N-containing (111) twin boundary of NiSi (structure type MnP, N in interstitial positions), areal solute density 0.88 atoms/nm² by GGA-PBEsol (remark: not checked against measurements) => segregation energy at the most favorable site relative to the corresponding bulk NiSi site, negative if segregating -1.20 eV